Crystal, System, Method, Remark, "Zn 1s binding energy shift in the initial-state approximation, relative to the Zn mean in the pristine film [eV]", "Zn 1s binding energy shift in the initial-state approximation, relative to the same atom without the defect [eV]"
amorphous InGaZnO_x (In/Ga/Zn molar ratio 1/1/4), "Zn atom (bonded to 3 O and 1 H; to 4 O without the defect; 1.80 Å from the defect) at an O vacancy holding one H (charge -1; as H on metal; the missing O was bonded to 1 In, 1 Ga and 2 Zn; nearest metals Ga at 1.9 Å, Zn at 2.1 Å, In at 2.4 Å, Zn at 2.6 Å and In at 3.3 Å)", r2SCAN, "not checked against measurements; a learned potential made the glass; it may ionize in a larger cell; metals trap two of the electrons, and in HSE06 such forms are almost never as stable as charge +1; without the cell's charged background, about 0.2 eV higher per unit of positive charge; with the core hole its sign may differ", 0.68, 0.65
amorphous Ga-Zn mixed oxide with a molar Ga-to-Zn ratio of 1:2, "Zn atom (bonded to 4 O; 3.20 Å from the defect) at an O vacancy holding one H (charge +1; as H on metal; the missing O was bonded to 1 Ga and 3 Zn; nearest metals Ga at 1.9 Å, Zn at 2.0 Å, Zn at 2.5 Å, Zn at 2.6 Å and Zn at 3.5 Å)", r2SCAN, "not checked against measurements; a learned potential made the glass; without the cell's charged background, about 0.2 eV higher per unit of positive charge; with the core hole its sign may differ", -0.14, 0.06